Calculated properties

When Sc2Ta2N in P4/nmm is calculated with r²SCAN, the ΔE vs. competing phases is 63 meV atom⁻¹, the energy of cohesion is 6.57 eV/atom and the total density of states (TDOS) at E_F is 0.84 per eV per atom.
When Mo9Si in C2/m is calculated with r²SCAN, the ΔE vs. competing phases is 62 meV atom⁻¹, the energy of cohesion is 5.60 eV/atom and the total density of states (TDOS) at E_F is 0.45 per eV per atom.
We ran r²SCAN on V33Cr3B16As6 in I4 and found that its ΔE vs. competing phases is 10 meV atom⁻¹ and its total density of states (TDOS) at E_F is 0.36 per eV per atom.
When CoCrZrO5 in P21/c is calculated with r2SCAN+U, the ΔE vs. competing phases is 82 meV atom⁻¹.
When Cu3Cr2F17 in C2/m is calculated with r2SCAN+U+rVV10, the ΔE vs. competing phases is 33 meV atom⁻¹.
We ran r²SCAN on MgMn3Al2Ge2 in P-4m2 and found that its ΔE vs. competing phases is 166 meV atom⁻¹ and its total density of states (TDOS) at E_F is 0.42 per eV per atom.
We ran r2SCAN+rVV10 on Y2NbS5 in P1 and found that its ΔE vs. competing phases is 49 meV atom⁻¹ and its total density of states (TDOS) at E_F is 0.09 per eV per atom.
We ran r2SCAN+rVV10 on Cr3TeSe2 in Cmcm and found that its ΔE vs. competing phases is 52 meV atom⁻¹ and its total density of states (TDOS) at E_F is 0.35 per eV per atom.
When CrNi2Ga2 in Cmmm is calculated with r²SCAN, the ΔE vs. competing phases is 64 meV atom⁻¹, the energy of cohesion is 3.95 eV/atom and the total density of states (TDOS) at E_F is 0.33 per eV per atom.
When FePtSi2 in P21/c is calculated with r²SCAN, the ΔE vs. competing phases is 33 meV atom⁻¹ and the total density of states (TDOS) at E_F is 0.07 per eV per atom.
When Nb3V2Ge in C2 is calculated with r²SCAN, the ΔE vs. competing phases is 28 meV atom⁻¹ and the total density of states (TDOS) at E_F is 0.86 per eV per atom.
When CaAl5P3 in Pm is calculated with r²SCAN, the ΔE vs. competing phases is 56 meV atom⁻¹ and the total density of states (TDOS) at E_F is 0.10 per eV per atom.